Calculated properties

clean bixbyite In2O3(111) surface, surface O atom (bonded to H and 3 In; 0.1 Å above the adsorbate-free surface's top heavy atom) beside reacted H2S (split into SH (on In) and H (on O)), surface coverage 0.56 nm⁻² by r2SCAN+rVV10 (remark: other products may be lower) -> oxygen–hydrogen bond length 0.96 angstrom, O-In bond length (min) 2.28 angstrom, length of the longest oxygen–indium bond 2.32 angstrom
OH-covered β-Ga2O3(010) (terminal hydroxyl density 5.8 nm⁻², bridging hydroxyl density 5.8 nm⁻²), surface O atom (bonded to H and Ga, and to Ga of the adsorbate; 0.3 Å below the adsorbate-free surface's top heavy atom) beside the adsorbed product of the step O-GaMe2* + N2O → O-GaMe(OMe)* + N2 (earlier: GaMe3 binds at O-H and loses Me as CH4), surface coverage 0.73 nm⁻² by r2SCAN+rVV10 (remark: the product may have lower forms) -> oxygen–hydrogen bond length 0.97 angstrom, oxygen–gallium bond length 1.97 angstrom, surface–adsorbate O–Ga bond length 1.96 angstrom